DFT results

F diffusion toward the bulk at the Si-terminated PtSi(011) surface, axes b < a < c, the most weakly bound atom of an adsorbed layer of 5.1 F atoms/nm² (4 per cell), with the others left on the surface, from its most stable site up to 2.37 Å deep to that 2.37 to 4.73 Å deep / BEEF-vdW + harmonic transition-state theory on rescaled rev-vdW-DF2 geometries and vibrations (remark: not checked against measurements) / log₁₀(k/s⁻¹) at 200 °C -7.2 / log₁₀(k/s⁻¹) at 300 °C -3.7 / log₁₀(k/s⁻¹) at 400 °C -1.3
scission of surface-bound CHCCH(CH)O into surface-bound CHCHO and CHC on Rh(100) / harmonic transition-state theory on optB88-vdW//rev-vdW-DF2 (remark: the same calculation in rev-vdW-DF2 missed its lab check on barriers) / log10 k_fwd (s⁻¹) at 200 °C 7.6 / log10 k_fwd (s⁻¹) at 300 °C 8.7 / log10 k_fwd (s⁻¹) at 400 °C 9.5 / lg(k_rev/s⁻¹) at 300 °C, site-normalised, unit coverages -0.4
ML SnTe (structure type: SnS), at +2% strain along the armchair axis with the other axis held, in a form that is relaxed from a start with the two planes slid opposite ways, and the metals close together between the chalcogens, on the polar form's lattice / r2SCAN+rVV10 (remark: not checked against measurements) / energy difference ΔE relative to the polar phase 123.68 meV per 4-atom cell
Cl loss from adsorbed NiCl2 to give NiCl* and Cl* on the Ni/Si termination of NiSi(111) after preadsorption of 5.2 CH3/nm², 1.16 nm² cell / rev-vdW-DF2 (remark: this method missed its lab check on clean surfaces' barriers; the layer rearranges into a higher form than its reference, and a lower one may exist; it may split as it lands; the barrier may be too high, as the path starts above the reactants' lowest state) / activation energy (Ea) relative to the adsorbed reactant state 0.65 eV